| Formula | Space group | Case | Method | Calculated direct band gap [eV] | experiment |
|---|---|---|---|---|---|
| vacancy-ordered double perovskite Cs2GeCl6 | Fm-3m | - | evGW@r2SCAN | 6.175 | - |
| BaSr2CaSe4 | P2/m | -3% uniaxial strain along [100] | DFT-LDA | 1.811 | - |
| 15R-zinc sulfide | - | biaxially strained by -0.8% in the (0001) plane | HSE | 3.462 | unstrained ZnS (β, F-43m): band gap 3.6 eV (0 K) |
| orthorhombic RbCuO2 | Cmcm | using the CsCuO2 cell parameters | r²SCAN | 1.716 | - |
| LaYCu2S4 | P-3m1 | - | DFT-LDA | 2.019 | - |
| cubic MgPbF6 | Fm-3m | - | HSE | 5.218 | - |
| orthorhombic CdAlNO | Pmc21 | - | HSE | 2.731 | - |
| rock-salt calcium telluride | Fm-3m | biaxially strained by +4.5% in the (110) plane | r²SCAN | 2.706 | - |